First-principles data

When wurtzite-type Ga$_{0.75}$Sc$_{0.25}$N with lutetium substituted on 2.08% of the cation sites (zero stress, single Ga$_{35}$Sc$_{12}$LuN$_{48}$ SQS, monodomain state) is calculated with r2SCAN meta-GGA (remark: not checked against measurements), the piezoelectric constant e33 is 1.48 C/m², the piezoelectric constant e31 is -0.49 C/m², the piezoelectric constant e15 is -0.25 C/m² and the piezoelectric constant e31,f of a clamped film is -1.16 C/m².
We ran HSE06 hybrid DFT on an Al atom (bonded to 6 O at 1.82 to 2.11 Å; 3.4 Å into the amorphous Al2O3 from the interface) in a stack of Al2O3 on In-terminated InAs(001) (remark: one small model of the interface) and found that its intrinsic-atomic-orbital (IAO) charge of Al (ground state) is 1.29 e.
We ran HSE06 hybrid DFT on the $\mathrm{Ge_{Si}}$-$\mathrm{V_{N}}$ complex in beta-Si$_{3}$N$_{4}$ (charge -2, spin 1/2, on the N site with 3 Si at a mean 1.74 Å, about Cs symmetry, nucleus: N with 3 Si at 1.73 to 1.74 Å, 3.52 Å from the atom with the most spin, mean of 2 alike) and found that its net p spin on the atom (in its PAW sphere) is 0.004 electrons.
When the gas-phase dissociation Mg(NH2)(OiPr)⁺ → Mg(NH2)⁺ + OiPr is calculated with ωB97M-V//ωB97X-D3(BJ) (remark: not checked against measurements), the dissociation energy at 0 K is 2.55 eV.
When the $\mathrm{Si_{Hf}}$-$\mathrm{H_{i}}$ complex in ordered Hf$_{0.5}$Zr$_{0.5}$O$_{2}$ in No. 7 (polar orthorhombic, layer-by-layer Hf/Zr ordering on (001), defect charge -1) is calculated with r2SCAN meta-GGA (remark: such values missed their lab check, which had only other elements), the initial-state Zr 3d binding-energy shift from the perfect crystal (one atom 3.4 Å from the defect's centre) is -0.28 eV, the initial-state Zr 3d binding-energy shift from the perfect crystal (one atom 3.5 Å from the defect's centre) is -0.26 eV, the initial-state Hf 4f binding-energy shift from the perfect crystal (one atom 3.6 Å from the defect's centre) is -0.42 eV, the initial-state Zr 3d binding-energy shift from the perfect crystal (one atom 3.8 Å from the defect's centre) is 0.07 eV and the initial-state Hf 4f binding-energy shift from the perfect crystal (one atom 3.8 Å from the defect's centre) is 0.01 eV.
We ran PBEsol ΔSCF on r²SCAN geometries on the point defect $\mathrm{B_{Si}}$ in 4H-SiC (4H polytype, charge -1, on the Si site with 4 C at 1.89 to 1.90 Å, atom: C with 1 B at 1.78 Å and 3 Si at 1.88 Å, 1.8 Å from the defect) (remark: such values missed their lab check) and found that its core-level C 1s binding-energy shift (relative to the same site in the perfect crystal) is -0.62 eV and its core-level C 1s binding-energy shift (relative to the mean over C's sites in the perfect crystal) is -0.64 eV.
We ran scalar-relativistic LDA on an isolated pair of neutral Cl and K atoms (lowest electronic state found, head-on collision, by centre-of-mass energy) (remark: not checked against measurements) and found that its distance of closest approach (at 1000 eV) is 0.4519 Å and its distance of closest approach (at 3000 eV) is 0.292 Å.
We ran HSE06 hybrid DFT on Ca/Ti co-substituted wurtzite AlN with cation-site fractions of 25% Ca and 25% Ti (cell and ions relaxed to zero stress, single Al$_{24}$Ca$_{12}$Ti$_{12}$N$_{48}$ SQS cell) (remark: the same calculation in r2SCAN+rVV10 missed its lab check) and found that its optical permittivity perpendicular to c is 5.10 and its optical permittivity along c is 5.22.